r²SCAN predicts that a Ga atom (neighbours O at 1.83, 1.84 and 1.85 Å; H at 1.52 Å; nearest metal Ga at 2.97 Å; 1.52 Å from the defect) at an O vacancy with one H 3.1 Å away (charge -1; as H on metal; the missing O was bonded to 1 In, 2 Ga and 1 Zn; the metals nearest to the vacant site are Zn at 1.6 Å, In at 2.0 Å, Ga at 2.3 Å, In at 3.2 Å and Ga at 3.4 Å) in low-density amorphous InGaZnO4 (5.24 g/cm³) (remark: not checked against measurements; a learned potential made the glass; it may ionize in a larger cell; metals trap two of the electrons, and in HSE06 such forms are almost never as stable as charge +1; without the cell's charged background, about 0.2 eV higher per unit of positive charge; with the core hole its sign may differ) has an initial-state Ga 1s binding-energy shift (relative to its element's mean in the defect-free film) of -0.26 eV and an initial-state Ga 1s binding-energy shift (relative to the same atom without the defect) of -0.35 eV. r²SCAN gives a Ga atom (bonded to 6 O; 3.04 Å from the defect) at interstitial H (charge +1; as a hydroxyl; nearest metals In at 2.4 Å, In at 2.6 Å, Ga at 3.0 Å, In at 3.1 Å and In at 3.3 Å) in amorphous In-Ga-Zn oxide (In:Ga:Zn = 3:2:1) (remark: not checked against measurements; a learned potential made the glass; without the cell's charged background, about 0.2 eV higher per unit of positive charge; with the core hole its sign may differ) an initial-state Ga 1s binding-energy shift (relative to its element's mean in the defect-free film) of -0.08 eV and an initial-state Ga 1s binding-energy shift (relative to the same atom without the defect) of 0.04 eV.